We ran r2SCAN+U on monoclinic V2Tl3LiCl9 in C2/m and found that its a-axis hole effective mass is 13 m0 and its effective mass of holes in the b direction is 46 m0.
We ran r2SCAN+rVV10 on KZrCl14 in P1 and found that its hole effective mass at 3° from the a axis is 3.8 m0, its hole eff. mass (2° from c) is 7.4 m0 and its hole effective mass perpendicular to the ac plane is 30 m0.
When monoclinic In2BaP2 in P2/m is calculated with r2SCAN+rVV10, the hole effective mass at 19° from the a axis is 0.21 m0, the effective mass of holes in the b direction is 0.72 m0 and the m_h* (19° from c*) is 2.2 m0.
We ran r2SCAN+rVV10 on monoclinic C12H10O4PbS2 in C2/c and found that its effective mass of holes in the b direction is 8.0 m0 and its m_h* (4° from c*) is 12 m0.
When trigonal CoBaLiH6 in P312 is calculated with r²SCAN, the hole effective mass m_h* in the (001) plane is 42 m0 and the m_h* (∥ c) is 5.8 m0.
We ran r²SCAN on Ag3VCl2F6 in C2/m and found that its effective mass of holes in the b direction is 0.89 m0, its effective mass of holes at an angle of 22° to [101] is 1.2 m0 and its effective mass of holes at an angle of 29° to [10−1] is 1.9 m0.
We ran r2SCAN+rVV10 on trigonal TlRbS in P3m1 and found that its hole effective mass m_h* in the (001) plane is 2.2 m0 and its m_h* (∥ c) is 0.67 m0.
When triclinic Co15O28 in P-1 is calculated with r2SCAN+U, the hole effective mass at 28° from the a axis is 25 m0.
When monoclinic MnNa3Cl6 in P21/c is calculated with r2SCAN+U, the effective mass of holes in the b direction is 4.8 m0 and the effective mass of holes at an angle of 20° to [101] is 12 m0.
When monoclinic Ca2As3 in P2/c is calculated with r²SCAN, the hole eff. mass (15° from c) is 0.44 m0, the hole mass 15° off the bc-plane normal is 0.63 m0 and the effective mass of holes in the b direction is 0.99 m0.
We ran r2SCAN+rVV10 on tetragonal Mg4RbSb3 in P4/mmm and found that its hole effective mass m_h* in the (001) plane is 1.0 m0 and its m_h* (∥ c) is 0.37 m0.
When NaH2ICl8 in C2/m is calculated with r2SCAN+rVV10, the effective mass of holes in the b direction is 2.7 m0, the hole mass 12° off the bc-plane normal is 15 m0 and the hole eff. mass (12° from c) is 47 m0.
When triclinic AgV2P4O14 in P-1 is calculated with r2SCAN+U, the effective mass of holes at an angle of 9° to [111] is 2.1 m0 and the hole effective mass at 5° from the a axis is 5.5 m0.
We ran r2SCAN+rVV10 on monoclinic AuKAsS3 in C2/m and found that its effective mass of holes in the b direction is 0.45 m0, its effective mass of holes at an angle of 16° to [101] is 0.88 m0 and its effective mass of holes at an angle of 9° to [10−1] is 4.5 m0.
When Fr2PdTe2 in Immm is calculated with r2SCAN+rVV10, the effective mass of holes in the b direction is 0.44 m0, the a-axis hole effective mass is 1.3 m0 and the m_h* (∥ c) is 2.6 m0.
We ran r2SCAN+rVV10 on trigonal RhMgRbCl6 in P312 and found that its hole effective mass m_h* in the (001) plane is 12 m0 and its m_h* (∥ c) is 14 m0.
When orthorhombic AgLaSe2 in P212121 is calculated with r2SCAN+rVV10, the effective mass of holes in the b direction is 0.61 m0, the m_h* (∥ c) is 0.82 m0 and the a-axis hole effective mass is 0.99 m0.
When CuPdSbSe3 in P212121 is calculated with r²SCAN, the a-axis hole effective mass is 0.64 m0, the m_h* (∥ c) is 0.82 m0 and the effective mass of holes in the b direction is 1.6 m0.
We ran r2SCAN+rVV10 on MgCrO4·5H2O in P-1 and found that its hole effective mass at 10° from the a axis is 16 m0, its effective mass of holes at an angle of 25° to [011] is 26 m0 and its effective mass of holes at an angle of 15° to [01−1] is 47 m0.
We ran r2SCAN+rVV10 on triclinic C14H13ClN2PdS in P-1 and found that its effective mass of holes at an angle of 10° to [1−10] is 3.4 m0, its effective mass of holes at an angle of 2° to [110] is 14 m0 and its m_h* (3° from c*) is 35 m0.
When SrZn2WN4 in I-42m is calculated with r²SCAN, the hole effective mass m_h* in the (001) plane is 0.82 m0 and the m_h* (∥ c) is 5.1 m0.
When tetragonal BiCmV2O8 in I-4m2 is calculated with r²SCAN, the hole effective mass m_h* in the (001) plane is 9.2 m0 and the m_h* (∥ c) is 3.5 m0.
We ran r²SCAN on triclinic U3CuO10 in P-1 and found that its hole effective mass at 8° from the a axis is 2.7 m0 and its m_h* (11° from b*) is 9.0 m0.
We ran r²SCAN on orthorhombic Cs3F5 in Fdd2 and found that its a-axis hole effective mass is 10 m0.
We ran r2SCAN+U on CeB2O4Cl in P-1 and found that its hole effective mass at 18° from the a axis is 42 m0.
We ran r²SCAN on Ba2CaB2S6 in C2/m and found that its effective mass of holes in the b direction is 0.47 m0, its hole effective mass at 7° from the a axis is 0.84 m0 and its m_h* (7° from c*) is 22 m0.
We ran r²SCAN on orthorhombic Ir2VScSb2 in Pmn21 and found that its a-axis hole effective mass is 0.42 m0 and its m_h* (∥ c) is 0.92 m0.
When tetragonal LaSrON in P4/mmm is calculated with r²SCAN, the hole effective mass m_h* in the (001) plane is 0.50 m0 and the m_h* (∥ c) is 1.8 m0.
When triclinic C32H32Br2N4Pd in P-1 is calculated with r2SCAN+rVV10, the m_h* (9° from b) is 25 m0 and the hole effective mass at 16° from the a axis is 39 m0.
When monoclinic V3Y2O9 in P21 is calculated with r2SCAN+U, the a-axis hole effective mass is 9.0 m0 and the effective mass of holes in the b direction is 23 m0.
When trigonal VSnRbCl6 in P312 is calculated with r2SCAN+U+rVV10, the hole effective mass m_h* in the (001) plane is 1.7 m0 and the m_h* (∥ c) is 12 m0.
When orthorhombic Bi2SrS4 in Pnma is calculated with r2SCAN+rVV10, the m_h* (∥ c) is 0.77 m0, the effective mass of holes in the b direction is 2.2 m0 and the a-axis hole effective mass is 2.7 m0.